Compound; Space group; Case; Method; Remark; Result; expt.
α-cristobalite SiO2; P41212, tetragonal; -; RPBE; doubtful: it includes the strain energy of another functional's geometry; formation enthalpy -2.70 eV/atom; formation enthalpy = -909.5 kJ/mol (α-cristobalite, 298 K)
orthorhombic CsCdI2Br; Pmmm, orthorhombic; +1.2% uniaxial strain along [010]; PET-MAD-S 1.6 (machine-learned potential); -; softest optical mode frequency at q = 0 (negative if unstable) 26.57 cm⁻¹; -